| Crystal | Space group | Case | Method | N↑ − N↓ summed over all Hf atoms [electrons] | N↑ − N↓ summed over all O atoms [electrons] | N↑ − N↓ summed over all W atoms [electrons] | N↑ − N↓ summed over all Zr atoms [electrons] |
|---|---|---|---|---|---|---|---|
| HfZrO4 | Pc | W on Hf's site next to a vacancy of Zr, polar orthorhombic phase, Hf and Zr in alternate (001) planes, charge -3, spin 1/2, about C1 symmetry | hybrid DFT (HSE06) | 0.01 | 0.20 | 0.77 | 0.03 |